DFT results

[rev-vdW-DF2] Ru(acac)2(CO)2 adsorbed on Ru(10-15) precovered with 8.9 H per nm², 1.69 nm² cell, acac: acetylacetonate: shortest Ru-Ru bond length at the adsorbate/surface interface = 3.01 Å, minimum adsorbate–surface O–Ru distance = 2.00 Å, minimum adsorbate–surface C–Ru distance = 1.88 Å, longest C–C bond in the adsorbed species = 1.51 Å, longest intra-adsorbate Ru-O bond length = 2.13 Å, longest intra-adsorbate C-O bond length = 1.38 Å